{"formula": "N2H4 on CO-precovered Rh(111) (9.9 CO/nm²)", "case": "periodic surface cell of 1.01 square nanometres", "xc": "rev-vdW-DF2", "shortest interfacial N–Rh bond, adsorbate N to surface Rh [Å]": 2.15, "max. N-H bond length (adsorbate) [Å]": 1.04, "N-N bond length of the adsorbed species [Å]": 1.46}